Simulation summary

At the DFT-r2SCAN level, monoclinic Au₂PdNd₂ [C2/m] (remark: 4f moments left out) shows a magnetic moment per atom of 0.00 μB per atom.

At the r2SCAN+U level, monoclinic ZnCuP₂O₇ [C2] shows a magnetic moment per atom of 0.00 μB per atom.

At the r2SCAN+rVV10 level, tetragonal InHg₂AgSe₄ [I4̄2m] shows a magnetic moment per atom of 0.00 μB per atom.

At the r2SCAN+U level, monoclinic FeCsF₃ [C2/c] shows a magnetic moment per atom of 0.27 μB per atom. Experiment gives FeCsF3 (6H, P63/mmc) a saturation moment per atom of 0.262 μB.

According to r2SCAN+U+rVV10, α-FeSO₃·3H₂O has a magnetic moment per atom of 0.00 μB per atom.

According to r2SCAN+U, cubic hafnium vanadate [Pa3̄] has a magnetic moment per atom of 0.00 μB per atom.

According to DFT-r2SCAN, trigonal TiLiKF₆ [P312] has a magnetic moment per atom of 0.00 μB per atom.

At the DFT-r2SCAN level, monoclinic WNa₃KO₅ [C2/m] shows a magnetic moment per atom of 0.00 μB per atom.